[r²SCAN+rVV10] C10H8I2N2O2Pb in C2/c, no. 15: band gap pressure coefficient = 34.1 meV/GPa, calculated band-gap deformation potential dE_g/d ln V = -0.43 eV, calculated direct band gap deformation potential ∂Eg,dir/∂ln V = -0.43 eV, bulk modulus B = 12.6 GPa
[r²SCAN+rVV10] SrGa2Se4 in I422, no. 97: band gap pressure coefficient = -19.3 meV/GPa, calculated band-gap deformation potential dE_g/d ln V = 0.68 eV, calculated direct band gap deformation potential ∂Eg,dir/∂ln V = 0.16 eV, bulk modulus B = 35.3 GPa
[r²SCAN+U] MnPdAsO6 in C2/c: band gap pressure coefficient = 16.5 meV/GPa, calculated band-gap deformation potential dE_g/d ln V = -2.71 eV, calculated direct band gap deformation potential ∂Eg,dir/∂ln V = -3.10 eV, logarithmic volume derivative of the magnetic moment = 0.44, bulk modulus B = 165 GPa
[r²SCAN+rVV10] downeyite (SeO2): band gap pressure coefficient = 19.7 meV/GPa, calculated band-gap deformation potential dE_g/d ln V = -0.57 eV, calculated direct band gap deformation potential ∂Eg,dir/∂ln V = 1.48 eV, bulk modulus B = 28.7 GPa
[r²SCAN+U] MnSb2O6Te in C2/c: band gap pressure coefficient = -28.9 meV/GPa, calculated band-gap deformation potential dE_g/d ln V = 1.25 eV, calculated direct band gap deformation potential ∂Eg,dir/∂ln V = 1.19 eV, logarithmic volume derivative of the magnetic moment = 0.03, bulk modulus B = 43.3 GPa
[r2SCAN] GdLu7O12 in I212121, no. 24: band gap pressure coefficient = 12.0 meV/GPa, calculated band-gap deformation potential dE_g/d ln V = -1.93 eV, calculated direct band gap deformation potential ∂Eg,dir/∂ln V = -2.16 eV, logarithmic volume derivative of the magnetic moment = 0.02, bulk modulus B = 160 GPa
[r²SCAN+rVV10] Tl2(C2H2O4)(C2O4) in P21/c, no. 14: band gap pressure coefficient = -42.3 meV/GPa, calculated band-gap deformation potential dE_g/d ln V = 1.17 eV, calculated direct band gap deformation potential ∂Eg,dir/∂ln V = 0.75 eV, bulk modulus B = 27.6 GPa
[r2SCAN] Cu2WO4 in P-1, no. 2: band gap pressure coefficient = -19.4 meV/GPa, calculated band-gap deformation potential dE_g/d ln V = 0.87 eV, calculated direct band gap deformation potential ∂Eg,dir/∂ln V = 0.79 eV, bulk modulus B = 45.0 GPa
[r²SCAN+rVV10] Ca(SCN)2·2H2O in Pnma: band gap pressure coefficient = -81.9 meV/GPa, calculated band-gap deformation potential dE_g/d ln V = 2.21 eV, calculated direct band gap deformation potential ∂Eg,dir/∂ln V = 2.21 eV, bulk modulus B = 27.0 GPa
[r2SCAN] Ca4Al2Si2O11 in C2, no. 5: band gap pressure coefficient = 31.8 meV/GPa, calculated band-gap deformation potential dE_g/d ln V = -4.88 eV, calculated direct band gap deformation potential ∂Eg,dir/∂ln V = -4.81 eV, bulk modulus B = 153 GPa
[r2SCAN] β-Bi2Ti4O11: band gap pressure coefficient = 4.7 meV/GPa, calculated band-gap deformation potential dE_g/d ln V = -0.66 eV, calculated direct band gap deformation potential ∂Eg,dir/∂ln V = -0.69 eV, bulk modulus B = 140 GPa
[r2SCAN] Cu3VO4 in I-42m, no. 121: band gap pressure coefficient = 10.9 meV/GPa, calculated band-gap deformation potential dE_g/d ln V = -1.46 eV, calculated direct band gap deformation potential ∂Eg,dir/∂ln V = -1.51 eV, bulk modulus B = 134 GPa